Simulation summary

According to HSE06, the (Nb_Hf + F_i) complex in monoclinic HfO2 (charge +1, spin 1/2, about C1 symmetry, nucleus: Hf with 7 O at 2.06 to 2.22 Å, 2.18 Å from the atom with the most spin) (remark: the isotropic part lacks core polarization) has an A_iso(¹⁷⁷Hf) of -16.7 MHz and a ¹⁷⁷Hf dipolar HFC A_dip (A∥ = A_iso + 2A_dip) of -0.72 MHz.

According to HSE06, the (La_Zr + La_Zr) complex in HfZrO4 (Pc) (polar orthorhombic phase, Hf and Zr in alternate (001) planes, charge -1, spin 1/2, about C1 symmetry, nucleus: Hf with 7 O at 2.00 to 2.36 Å, 2.08 Å from the atom with the most spin) (remark: this charge is never the stable one; the isotropic part lacks core polarization) has an A_iso(¹⁷⁷Hf) of -23.2 MHz and a ¹⁷⁷Hf dipolar HFC A_dip (A∥ = A_iso + 2A_dip) of -0.97 MHz.